Calculated properties

crystal	space group	system	method	remark	result
Ga6NP5	Pmm2	-	GGA-PBEsol	-	formation energy -0.35 eV/atom
Ti2HfC3	P-3m1	at 5 GPa	optPBE-vdW	-	density of states within about 0.4 eV of the Fermi level 0.144 states/eV per atom
GaIn2B6	R-3m	-	SG4	-	formation energy 0.45 eV/atom
211 MAX phase AlTa2C	-	-1% biaxial strain in the (11-20) plane	MS-PBEl	-	density of states within about 0.2 eV of the Fermi level 0.330 states/eV per atom; energy relative to the unstrained cell 3.687 meV/atom; mean in-plane stress, positive in tension -4.006 GPa
GaPd2Mg6	P-3m1	-	r²SCAN	-	formation energy -0.36 eV/atom
Fe3Mn	P6_3/mmc	-	PBEsol+DMFT	-	calculated band gap 0.00 eV
Cd5MgSr	I-4m2	-	PET-MAD-S 1.6 (machine-learned potential)	-	formation energy -0.25 eV/atom
Ni2BaP4	Immm	-	r²SCAN	-	volume 17.5 Å³/atom
SrCu3O4	Cmmm	-	PBEsol+U	-	magnetic moment 0.29 μB/atom
Ga5B3As8	R3m	-	HSE	-	calculated smallest direct gap 0.870 eV
H3OBr	R3m	-	DD-RSH-CAM	-	calculated smallest direct gap 7.812 eV
Ga5Al3Sb4As4	Amm2	-	TM	doubtful: it includes the strain energy of another functional's geometry	energy of mixing from Ga5Al3Sb8 and Ga5Al3As8 in the Amm2 structure 33.33 meV/atom
TiSi3O8	C2/m	-	GGA-PBEsol	-	bulk modulus 275 GPa
SnTaNbS6	Cm	-	r²SCAN	doubtful	electron effective mass 0.65 m_e
BeMg2P2	P3m1	-	GGA-PBEsol	-	formation energy -0.49 eV/atom
NiIr3	R-3m	-	MACE-MPA-0 (machine-learned potential)	-	shear modulus (Hill average) 169.7 GPa; Young's modulus (Hill average) 436.9 GPa; elastic constant C11 638.2 GPa; elastic constant C12 251.9 GPa; elastic constant C13 197.4 GPa; elastic constant C33 536.2 GPa